Simulation summary

MgYPt2 (space group P4/mmm), (110) facet, 4.9 Å thick film by HSE12+SOC → electronic density of states near the Fermi level (within about 0.2 eV) 0.325 states/eV per atom
Ti3Rh4In (space group C2/m) by DFT-HSE06 → electronic density of states near the Fermi level (within about 0.4 eV) 0.465 states/eV per atom
Ta4W5Mo (space group P4/mmm) by DFT-PBEsol → average volume per atom 16.3 A^3/atom
La2SnSe5 (space group Pbam) by r2SCAN+SOC (remark: doubtful: it includes the strain energy of another functional's geometry) → formation energy per atom -1.64 eV per atom
Cr3Si-type Mo3Si, Cu dopant on a Si site (Cu_Si), 1 out of 8 by DFT-r2SCAN → a-axis lattice constant 4.884 angstrom, mean dopant–neighbour distance over the 12 closest atoms 2.732 angstrom, relative change in mean atomic volume -0.066 %
Sc6S5 (space group C2/m), (110) facet, 10.3 Å thick film by DFT-HSE06 → electron work function 2.91 eV
RhPdCuIn (space group F-43m), Ru dopant on a Rh site (Ru_Rh), 1 out of 8 by r2SCAN+D3(BJ)-ATM (remark: doubtful) → ΔE_sub 1.42 eV
NbMoPt4 (space group Pmmm) by WC (remark: doubtful: it includes the strain energy of another functional's geometry) → formation energy per atom -0.57 eV per atom
TaNb5Ru6 (space group Immm) by DFT-r2SCAN → a-axis lattice constant 4.333 angstrom, unit cell dimension b 6.905 angstrom, lattice constant c 12.65 angstrom, crystallographic density D_x 10.98 g/cm3, mean nearest-neighbor separation 2.657 angstrom, minimum atomic pair distance r_min 2.622 angstrom
Sr2Cu2SSeF2 (space group P4mm) by AM05 → harmonic average of the effective mass of holes over crystal directions 0.775 mₑ
MgYAl, slab model of the (10-10) surface, ca. 9 Å thick by DFT-PBEsol → electron work function 3.56 eV
Ca2AgAuAs2 (space group P-6m2), (11-20) facet, 8.8 Å thick film by DFT-HSE06 → VBM depth below vacuum 4.42 eV
CuInSn, slab model of the (101) surface, film thickness ~11 Å, {111}-oriented with respect to the parent cubic axes, Bi in place of the outermost In by DFT-PBEsol (remark: doubtful) → electronic density of states near the Fermi level (within about 0.2 eV) 0.446 states/eV per atom
CsVMo2O8 (space group P-3m1), (10-10) facet, 4.9 Å thick film by DFT (LDA) → VBM depth below vacuum 5.55 eV
ZrCo4Ge6 (space group I-42m), (001) facet, 8.5 Å thick film by DFT-r2SCAN → electron work function 5.05 eV
La6P5S (space group C2/m), neutral La-site vacancy (V_La) (site 2 of 2), 36 atoms per supercell by DFT-r2SCAN → electronic density of states near the Fermi level (within about 0.4 eV) 0.135 states/eV per atom
ZrTaIr2 (space group P4/mmm), (110) facet, 8.4 Å thick film by r2SCAN+SOC → electron work function 4.19 eV
In4AlP4Sb (space group I-4m2), Se dopant on a P site (Se_P) (next to 4 In), 1 out of 12 by DFT-HSE06 → calculated max. energy gap near E_F 0.705 eV, calculated highest occupied to lowest unoccupied eigenvalue gap 0.000 eV
Co7Pd4Ni3 (space group P3m1) by EAM (force field) → C44 50.06 GPa, Hill-averaged Poisson ratio 0.346
Zr3Ti2Ag (space group P4/mmm), (110) facet, 4.3 Å thick film by WC (remark: doubtful: it includes the strain energy of another functional's geometry) → γ_surf 1.56 J m⁻²
Ta4Ru5Zn (space group P4/mmm) by PET-OMat-S (machine-learned potential) → lowest zone-centre optic mode frequency (negative when imaginary) 47.99 1/cm
ScIrBi (space group F-43m) by DFT-r2SCAN → average volume per atom 22.3 A^3/atom
YAuSi (space group Pnma), neutral H interstitial, 24-atom cell by HSE12s → electronic density of states near the Fermi level (within about 0.4 eV) 0.289 states/eV per atom
ZrNbCN (space group P3m1) by PBEsol+DMFT → largest paramagnetic-state d-shell local moment at long times 0.086 μB, largest equal-time local magnetic moment of any d shell 1.620 μB